First-principles data

ScTi2PtN in I4/mcm by PBEsol (remark: without LO-TO splitting) -> maximum zone-center phonon frequency (no LO-TO splitting) 563 1/cm
monoclinic Tl2Li2STe3 in C2, biaxially strained by +1% in the (001) plane by rev-vdW-DF2 -> elastic strain energy 0.747 meV atom⁻¹, mean biaxial stress (tension positive) 0.376 GPa
trigonal In2Ga4PBi5 in P3m1 by LDA -> calculated energy band gap 0.00 eV
ZrAl3-type Pd3In in I4/mmm, +1% biaxial strain in the (100) plane by PET-MAD-S 1.6 (machine-learned potential) -> elastic strain energy 1.577 meV atom⁻¹, mean biaxial stress (tension positive) 1.506 GPa
tetragonal InAg2O4 in I41/a by HSE06 -> mean density of states in a window of roughly ±0.4 eV centred on EF 0.384 states/eV per atom
tetragonal PtIr2Ti3 in P4/mmm, biaxially strained by -1.2% in the (001) plane by HSE06 -> volume per atom 14.7 Å³ per atom
monoclinic aluminum niobate, under uniaxial strain of +1.5% in the [010] direction by SevenNet-l3i5 (machine-learned potential) -> volume per atom 12.3 Å³ per atom
tetragonal La2SrS2F4 in I4/mmm, under biaxial strain of +1% in the (001) plane, other dimensions fixed by PET-MAD-S 1.6 (machine-learned potential) -> lowest optical phonon frequency at Γ (imaginary shown as negative) 67.23 1/cm
Mn2PtGe in P4/mmm by r2SCAN -> formation energy per atom -0.38 eV/atom
CdPbGeO4 in Pmc21, +1.6% biaxial strain in the (100) plane by r2SCAN -> unit-cell parameter a 3.263 Å, b-axis lattice constant 10.09 Å, c 6.074 Å, crystal density 7.580 g/cm³, average distance from each atom to its closest neighbor 2.100 Å, distance from germanium to the closest atom in its first coordination shell 1.905 Å
orthorhombic Sn4Cu in Ccce by PBEsol -> speed of sound (shear waves, polycrystal) 1.515 km s⁻¹, θD^el 178.0 K
tetragonal Ga2InP3 in I-4m2, pressurized to 8 GPa by r2SCAN -> unit-cell parameter a 3.842 Å, c 16.44 Å, crystal density 4.751 g/cm³, average distance from each atom to its closest neighbor 2.335 Å, distance from indium to the closest atom in its first coordination shell 2.458 Å, longest In–neighbour distance in the first coordination sphere 2.458 Å